With DFT (PBEsol), we obtain for Cd diffusion within the Σ5 symmetric tilt grain boundary with (210) boundary plane and [001] tilt axis in fcc Cu (remark: the same calculation in r2SCAN missed its lab check; may depend on the cell's width) a segregation energy from the energetically most favorable site in bulk copper (negative if exothermic) of -0.84 eV.